Calculated properties

Calculations on an O atom (bonded to 2 In, 1 Ga and 1 Zn; 3.76 Å from the defect) at interstitial H (charge -1; as a hydroxyl; nearest metals Zn at 2.3 Å, Ga at 2.3 Å, In at 2.5 Å, Ga at 2.8 Å and In at 2.8 Å) in amorphous InGaZnO4 (cooled at 3 K/ps) with LAK on r²SCAN geometries (remark: such values missed their lab check; a learned potential made the glass; it may ionize in a larger cell; metals trap two of the electrons, and in HSE06 such forms are almost never as stable as charge +1) yield an oxygen-17 quadrupolar coupling C_Q of 1.61 MHz.